Computed values

formula & system & functional & remark & binding energy offset of the hafnium 4f7/2 photoemission peak from the substrate's own peak [eV] \\
\hline
clean monoclinic HfO2(001) surface & surface Hf atom (bonded to 5 O, and to N of the adsorbate; 0.6 Å below the adsorbate-free surface's top heavy atom; one of 2 alike) beside intact adsorbed Hf(NMe2)4, coverage 0.95 × 10¹⁴ cm⁻² & HSE06 ΔSCF on r²SCAN+rVV10 geometries & its lab check passed, but had no case like this; the surface is metastable, as it has a lower form; partly dissociated, with a bond stretched by over 18%; includes a rearrangement of the slab; less sure for a transition metal in a compound & -0.35 \\